Computed values

AuLi (Pmma)
functional: BEEF-vdW
remark: doubtful: it relaxed to a cell whose proportions differ from the given one's by over 8%
formation energy per atom: -0.55 eV/atom

LaScCS (R3m), on the lattice of YScCS
functional: HSE06
computed minimum direct energy gap: 0.764 eV